Formula & Case & Theory & Remark & Result \\
\hline
non-crystalline In–Ga–Zn oxide with [In]:[Ga]:[Zn] = 3:1:2 & In atom (bonded to 5 O and 1 H; to 5 O without the defect; 1.95 Å from the defect) at interstitial H (charge -1; as H on metal; nearest metals In at 1.9 Å, In at 2.0 Å, Zn at 2.3 Å, Zn at 2.8 Å and In at 3.2 Å) & HSE06 on r2SCAN geometries & such values missed their lab check, which had only other elements; a learned potential made the glass; usually not the lowest form at this charge & C_Q(¹¹⁵In) 242 MHz \\
(10-10) surface of AlN with one NH2 group on each outermost aluminum atom and one hydrogen atom on each outermost nitrogen atom & reaction N-H* + AlH3(NEtMe2) → N-AlH2(NEtMe2)* + H2 (first ligand exchange), 0.93 nm² cell & RPBE//r2SCAN+rVV10 & r2SCAN+rVV10 missed its lab check on barriers; a higher saddle may lie on the way & transition-state energy above the adsorbed reactants 1.06 eV; relative energy of the TS (separated reactants = 0) 1.06 eV; reverse barrier from the adsorbed products 0.93 eV \\
non-crystalline In–Ga–Zn oxide with [In]:[Ga]:[Zn] = 2:1:1 & O atom (bonded to 2 In, 1 Ga and 1 Zn; 2.79 Å from the defect) at interstitial H (charge -1; as H on metal; nearest metals Ga at 1.6 Å, In at 2.6 Å, Ga at 2.7 Å, Zn at 2.7 Å and Ga at 2.8 Å) & r2SCAN & such values missed their lab check; a learned potential made the glass; usually not the lowest form at this charge & C_Q(¹⁷O) -2.06 MHz; asymmetry parameter η of the electric field gradient tensor 0.87 \\
gas-phase dissociative ionization e⁻ + SiI(NMe2)2 → SiI(NMe2)⁺ + NMe2 + 2 e⁻ & - & CCSD(T)//ωB97X-D3(BJ) & not checked against measurements & 0 K thermochemical limit for the reaction 10.27 eV \\
wurtzite GaN with Sr on 12.5% of the cation sites and Sn on 12.5% of the cation sites & stress-free, one quasi-random Ga36Sr6Sn6N48 cell, lowest unconstrained path found for polarization reversal in 48 formula units & PBEsol & not checked against measurements & polarization switching barrier 73.1 meV per formula unit \\
β-gallium(III) oxide & Mg_Ga-C_O complex, charge 0, spin 1/2, on the O site with 3 Ga at a mean 1.91 Å and the Ga site with 6 O at a mean 2.00 Å, about C1 symmetry, nucleus: Mg with 5 O at 1.98 to 2.10 Å, part of the defect, 2.74 Å from the atom with the most spin & PBEsol on HSE06 geometries & - & magnesium-25 quadrupole coupling constant eQV_zz/h 12.5 MHz; net unpaired spin inside the atomic Voronoi polyhedron 0.032 electrons \\
polar orthorhombic HfO2 (space group Pca2_1) with 6.25% of the cations replaced by Ba and 6.25% by W & stress-free, one quasi-random Hf28Ba2W2O64 cell, uniform polarization reversal with the polar and spacer layers swapping roles & r2SCAN+rVV10 & - & mean distance moved by the anions relative to the cations 0.559 Å; effective charge of an anion over its travel -1.96 e \\
the gas-phase protolysis Ru(C2H5)Cp(CO)2 + CH3CH2OH → Ru(CH3CH2O)(C2H5)(CO)2 + CpH & - & PW6B95-D3(BJ)//ωB97X-D3(BJ) & the same calculation in ωB97M-V missed its lab check on transition metals' reaction enthalpies & ΔH_r(T = 298 K) 165.8 kJ mol⁻¹ \\